LAK on r2SCAN geometries run on low-density amorphous InGaZnO₄ (4.75 g/cm³), Zn atom (bonded to 3 O; 2.38 Å from the defect) at interstitial H (charge +1; as a hydroxyl; nearest metals Zn at 2.4 Å, Ga at 2.5 Å, Zn at 2.7 Å, Zn at 3.3 Å and Zn at 3.3 Å) (remark: such values missed their lab check; a learned potential made the glass; includes a lasting rearrangement of the glass) finished: QCC C_Q for Zn-67 = 45.7 MHz